Within HSEsol, TaNb2Si2C5 (P3m1) is found to have a lowest ω_opt(Γ) (< 0 if imaginary) of 69.57 cm⁻¹.
orthorhombic Ir2RhAl3 (Cmmm) ((001)-plane biaxial strain: -1%) was studied in SCAN+rVV10 (remark: doubtful: the average over energy may be far from the value at the Fermi level itself, and can even change the other way), where its average DOS within approximately ±0.2 eV of the Fermi level equals 0.240 states/eV per atom.